Computed values

LaCeCu2Ge2 (No. 164) was studied in r2SCAN meta-GGA, where its magnetization equals 0.094 T and its spin polarization ratio at the Fermi level equals 51 %. Within r2SCAN+U+rVV10, C4H14N2O10S2V (No. 2) is found to have a magnetization of 0.039 T. Within r2SCAN meta-GGA, TaCo4Ir (No. 216) is found to have a magnetization of 1.18 T and a spin polarization ratio at the Fermi level of -53 %. Within r2SCAN+U+rVV10, Rb3Cr2Cl7 (No. 139) is found to have a magnetization of 0.29 T and a spin polarization ratio at the Fermi level of 100 %. Within r2SCAN meta-GGA, Sr5Zn2Ga (No. 140) is found to have a magnetization of 0.014 T and a spin polarization ratio at the Fermi level of 33 %. MnTiSe4 (No. 12) was studied in r2SCAN+rVV10, where its magnetization equals 0.27 T and its spin polarization ratio at the Fermi level equals 67 %. Within r2SCAN meta-GGA, TiRuC (P-62m) is found to have a magnetization of 0.030 T and a spin polarization ratio at the Fermi level of 9 %. Tl2NiNp3O12 (C2/m) was studied in r2SCAN meta-GGA, where its magnetization equals 0.11 T. YScAs (No. 139) was studied in r2SCAN meta-GGA, where its magnetization equals 0.23 T and its spin polarization ratio at the Fermi level equals -15 %. Within r2SCAN meta-GGA, CoPd4Pt (No. 12) is found to have a magnetization of 0.52 T and a spin polarization ratio at the Fermi level of -63 %. Within r2SCAN+rVV10, La3IrAs (No. 63) is found to have a magnetization of 0.026 T and a spin polarization ratio at the Fermi level of 9 %. Within r2SCAN meta-GGA, BaSr3Mg (No. 12) is found to have a magnetization of 0.006 T and a spin polarization ratio at the Fermi level of 16 %.